| Formula | System | Functional | Bader charge of the reacting Cu atom at the transition state [e] | Bader charge of the reacting Ta atom at the transition state [e] | Bader charge of the reacting Cl atom at the transition state [e] |
|---|---|---|---|---|---|
| bare Cu(111) surface | reaction TaCl5 → TaCl4* + Cl* at a full inhibitor layer of butanethiol (bound by BuSH → C4H9S* + ½ H2; 6.1 per nm²), less one molecule per cell,, 1.48 nm² cell | r2SCAN+rVV10 | 0.13 | 2.25 | -0.60 |